Crystal & Symmetry & expt. & Theory & Remark & Result \\
\hline
GdHg16Be3PSe19 & P1 & - & HSEsol & - & maximum local magnetic moment 7.00 μ_B; saturation magnetic polarisation Js 0.08 T \\
CoW4Si & P4/nbm & - & r2SCAN & - & maximum local magnetic moment 0.53 μ_B; saturation magnetic polarisation Js 0.00 T; Fermi-level spin polarization magnitude 0.00 %; energy of the lowest non-ferromagnetic order relative to the ferromagnetic state -4.5 meV per magnetic atom \\
murashkoite (FeP) & - & ordered moment = 0.37 μB (for Fe, 4.2 K, Fe II site) & r2SCAN & - & maximum local magnetic moment 1.17 μ_B; saturation magnetic polarisation Js 0.00 T; Fermi-level spin polarization magnitude 0.00 %; energy of the lowest non-ferromagnetic order relative to the ferromagnetic state -74 meV per magnetic atom \\
Cu2BiSr4RbO8 & P-1 & - & r2SCAN & - & maximum local magnetic moment 0.45 μ_B; saturation magnetic polarisation Js 0.00 T; energy of the lowest non-ferromagnetic order relative to the ferromagnetic state -60 meV per magnetic atom \\
V3YO6 & C2/m & - & r2SCANh & - & maximum local magnetic moment 1.47 μ_B; saturation magnetic polarisation Js 0.00 T; energy of the lowest non-ferromagnetic order relative to the ferromagnetic state -73 meV per magnetic atom \\
Ga18GdB5N24 & P1 & - & HSEsol & the magnetic order is undecided & maximum local magnetic moment 6.81 μ_B; saturation magnetic polarisation Js 0.16 T \\
TcIn14MgO24 & P1 & - & r2SCAN & the magnetic order is undecided & maximum local magnetic moment 1.75 μ_B; saturation magnetic polarisation Js 0.07 T; energy of the lowest non-ferromagnetic order relative to the ferromagnetic state 0.0 meV per magnetic atom \\
Os2Ru3Ba6CsO18 & P-3m1 & - & PBEsol & - & maximum local magnetic moment 0.79 μ_B; saturation magnetic polarisation Js 0.01 T; Fermi-level spin polarization magnitude 41 % \\
NbTa16Al7O48 & Cmmm & - & r2SCAN & - & maximum local magnetic moment 0.19 μ_B; saturation magnetic polarisation Js 0.00 T \\
NiSeO4 & Cmcm & - & r2SCAN+rVV10 & - & maximum local magnetic moment 1.65 μ_B; saturation magnetic polarisation Js 0.00 T; energy of the lowest non-ferromagnetic order relative to the ferromagnetic state -22 meV per magnetic atom \\
Co2Mg3Ge & Fd-3m & - & r2SCAN & - & maximum local magnetic moment 1.32 μ_B; saturation magnetic polarisation Js 0.00 T; Fermi-level spin polarization magnitude 0.00 %; energy of the lowest non-ferromagnetic order relative to the ferromagnetic state -51 meV per magnetic atom \\
CuSeO4 & P-1 & CuSeO4 (Pnma): ordered moment = 0.9 μB (for Cu, 7.2 K) & r2SCAN & - & maximum local magnetic moment 0.69 μ_B; saturation magnetic polarisation Js 0.00 T; energy of the lowest non-ferromagnetic order relative to the ferromagnetic state -3 meV per magnetic atom \\
CrGa2La3O9 & C2 & - & r2SCAN+U & - & maximum local magnetic moment 2.38 μ_B; saturation magnetic polarisation Js 0.00 T; energy of the lowest non-ferromagnetic order relative to the ferromagnetic state -22 meV per magnetic atom \\
CoMoSi & Pnma & - & r2SCAN & - & maximum local magnetic moment 0.66 μ_B; saturation magnetic polarisation Js 0.28 T; Fermi-level spin polarization magnitude 34 %; energy of the lowest non-ferromagnetic order relative to the ferromagnetic state 7 meV per magnetic atom \\
W3RuNi2O12 & Cmm2 & - & r2SCAN & - & maximum local magnetic moment 1.59 μ_B; saturation magnetic polarisation Js 0.00 T; Fermi-level spin polarization magnitude 0.00 %; energy of the lowest non-ferromagnetic order relative to the ferromagnetic state -9 meV per magnetic atom \\
MnCr2N3 & P6322 & - & r2SCAN & - & maximum local magnetic moment 3.44 μ_B; saturation magnetic polarisation Js 0.22 T; Fermi-level spin polarization magnitude 100 % \\
TlFeCO6Se & R3 & - & r2SCAN+U+rVV10 & - & maximum local magnetic moment 3.99 μ_B; saturation magnetic polarisation Js 0.00 T; energy of the lowest non-ferromagnetic order relative to the ferromagnetic state -22 meV per magnetic atom \\
GaMn5Si & P4/nmm & - & r2SCAN & - & maximum local magnetic moment 3.71 μ_B; saturation magnetic polarisation Js 0.00 T; Fermi-level spin polarization magnitude 0.00 %; energy of the lowest non-ferromagnetic order relative to the ferromagnetic state -102 meV per magnetic atom \\
NiCe4Sb4 & P63/mmc & - & r2SCAN & the magnetic order is undecided & maximum local magnetic moment 1.03 μ_B; saturation magnetic polarisation Js 0.00 T; Fermi-level spin polarization magnitude 0.00 %; energy of the lowest non-ferromagnetic order relative to the ferromagnetic state -1 meV per magnetic atom \\
orthorhombic CuGeO3 & - & - & r2SCAN+rVV10 & - & maximum local magnetic moment 0.69 μ_B; saturation magnetic polarisation Js 0.00 T; energy of the lowest non-ferromagnetic order relative to the ferromagnetic state -24 meV per magnetic atom \\
In5N4 & R-3m & - & r2SCAN+rVV10 & the magnetic order is undecided & maximum local magnetic moment 0.10 μ_B; saturation magnetic polarisation Js 0.02 T; Fermi-level spin polarization magnitude 72 % \\
ZnMnGe & Amm2 & - & r2SCAN & - & maximum local magnetic moment 4.07 μ_B; saturation magnetic polarisation Js 0.00 T; Fermi-level spin polarization magnitude 0.00 %; energy of the lowest non-ferromagnetic order relative to the ferromagnetic state -143 meV per magnetic atom \\
V4C3Te & P63/mmc & - & r2SCAN & - & maximum local magnetic moment 0.48 μ_B; saturation magnetic polarisation Js 0.20 T; Fermi-level spin polarization magnitude 5 %; energy of the lowest non-ferromagnetic order relative to the ferromagnetic state 4 meV per magnetic atom \\
CsCl-type CoZr & - & - & r2SCAN & - & maximum local magnetic moment 1.50 μ_B; saturation magnetic polarisation Js 0.35 T; Fermi-level spin polarization magnitude 56 %; energy of the lowest non-ferromagnetic order relative to the ferromagnetic state 17 meV per magnetic atom \\